DFT results

When MoN (phase not stated) is measured, the formation enthalpy is -70 kJ/mol.
Task: estimate the r2SCAN+D4 result for δ-MoN (space group P6_3mc).
Answer: formation energy -0.59 eV/atom

Q: What does PBE+D3 give for rock salt HfC (space group Fm-3m)?
A: The volume is 12.3 Å³/atom.